When MgAl3SiP5 (P21) is calculated with r2SCAN, the density is 2.31 g/cc, the energy relative to the most stable decomposition products is 12 meV per atom and the cohesive energy (E_coh) is 4.05 eV per atom. We ran r2SCAN on TiW8Bi (P4/nmm) and found that its density is 16.50 g/cc, its energy relative to the most stable decomposition products is 44 meV per atom, its cohesive energy (E_coh) is 7.09 eV per atom and its Fermi-level density of states is 0.57 per eV per atom. When Nd2Zn5Ge3 (P4mm) is calculated with r2SCAN, the density is 7.34 g/cc, the energy relative to the most stable decomposition products is 30 meV per atom and the Fermi-level density of states is 0.38 per eV per atom. When pyrochlore bismuth iridate is calculated with r2SCAN, the density is 11.01 g/cc, the cohesive energy (E_coh) is 4.63 eV per atom and the Fermi-level density of states is 0.366 per eV per atom.